Within r2SCAN+rVV10, harmonic, In4Ta4MoSe10 [R3m] is found to have a minimum r2SCAN phonon frequency at cell-doubling zone-boundary points (negative if imaginary) of -63 cm-1, a r2SCAN wavenumber of the highest optical mode at Γ excluding the non-analytical term of 337 cm-1, a r2SCAN wavenumber of the lowest Γ-point optical phonon (negative when imaginary) of 4 cm-1, an ω_max (r2SCAN) of 337 cm-1 and an ω of the most imaginary phonon mode (vdW-corrected r2SCAN, negative, 0 if absent) of -63 cm-1.